Simulation summary

Crystal; Symmetry; System; Method; Result
Ca2MgSiTe; P4/nmm; temperature: 300; Boltzmann equation in r²SCAN; "directionally averaged lattice thermal conductivity κ_L at 300 K from the r2SCAN phonon BTE 3.60 W/(m·K); κ_lat along the lowest-conductivity axis (T = 300 K, r²SCAN) 1.94 W/(m·K); r2SCAN anisotropy ratio (max/min) of the lattice thermal conductivity κ_L at 300 K 2.3; r2SCAN average phonon linewidth-to-frequency ratio at 300 K 1.9 %; fractional contribution of intermode tunnelling to κ_ph at T = 300 K from the phonon Boltzmann equation in r2SCAN 3.80 %"
BaMg₄Ag; Pmma; -; r2SCAN meta-GGA; ρ_ph(300 K) along the best-conducting direction (r2SCAN, SOC-corrected where applicable) 20.66 μΩ·cm
full-Heusler Fe₂VAl; -; -; r2SCAN meta-GGA; volume 11.3 Å³/atom
BaCu₂SiTe₄; P3₁21; -; r²SCAN+rVV10; formation energy per atom -0.60 eV per atom